{"compound": "Ga2SeS", "space_group": "Pm", "system": "sheet, 2 layers", "method": "PBEsol+D3(BJ)", "reciprocal of the direction-averaged inverse hole effective mass [mₑ]": 2.997}
{"compound": "Mg₃ZnIn₄As₄Se₄", "space_group": "R3m", "method": "DFT (r2SCAN)", "reciprocal of the direction-averaged inverse hole effective mass [mₑ]": 0.175, "mixing enthalpy with respect to R3m ZnInAsSe and R3m MgInAsSe [meV atom⁻¹]": 2.322}